Calculations on a film with its surfaces parallel to the (11-20) planes of Hf2 N1 Zn1 (about 10 Å thick (on the ordered crystal's own axes), with Mg for the outermost Zn) with HSE03 (remark: doubtful: this k-mesh is coarse for a metal) yield a work function of 3.4 eV.
Calculations on As on the Se site (next to 1 Mo and 2 Ti) in a sheet of Mo1 Se4 Ti1 (6.25% As) with LDA yield a work function of 5.7 eV.
Calculations on the (110) surface of ZrAuZn2 (Fm-3m) (6.7 Å film) with HSE06 yield a work function of 4.2 eV.
Calculations on the (001) facet of cubic Al1 Au4 (P2_13, #198) (6.9 Å film) with PBEsol yield a work function of 4.9 eV.
With r2SCAN, we obtain for the (010) facet of orthorhombic Ca1 Ir1 Mg2 (Cmcm, #63) (10.2 Å film) a work function of 2.6 eV.
With r2SCAN+rVV10, we obtain for the (10-11) facet of rhombohedral Fe1 Ni6 (R-3, #148) (8.2 Å film) a work function of 4.5 eV.
With HSE06, we obtain for the (001) surface of Co4AgSe8 (F-43m) (14.9 Å film) a work function of 5.8 eV.
Calculations on the (101) facet of tetragonal Hf4 Ni1 Sn1 (P4/mcc, #124) (8.4 Å film) with optB86b-vdW yield a work function of 3.9 eV.
Calculations on the (100) facet of tetragonal Ga1 In2 Mg5 (I4/mmm, #139) (6.7 Å film) with optB88-vdW yield a work function of 3.5 eV.
With PBEsol, we obtain for the (110) facet of cubic Co2 Si1 Zn1 (Fm-3m, #225) (5.9 Å film) a work function of 5.0 eV.
With PBEsol, we obtain for the (101) surface of Mg2NbPd3 (P4/mmm) (14.1 Å film) a work function of 4.0 eV.
Calculations on the (110) facet of cubic Co1 Rh1 Ti1 Zn1 (F-43m, #216) (8.3 Å film) with OFR2 yield a work function of 4.5 eV.
Calculations on the (100) surface of Ir3RhIn4 (I4/mmm) (11.4 Å film) with HSE06 yield a work function of 4.8 eV.
With MS-B86bl, we obtain for the (100) surface of LaPtAuAl2 (P4/nmm) (8.7 Å film) a work function of 3.8 eV.
Calculations on P substituting for Se (site 3 of 4) in a sheet of VPtSe4 (12.5% P) with LDA yield a work function of 5.1 eV.
Calculations on the (10-10) facet of hexagonal Al3 Pt1 Ta2 (P6_3/mmc, #194) (13.4 Å film) with SOGGA yield a work function of 4.1 eV.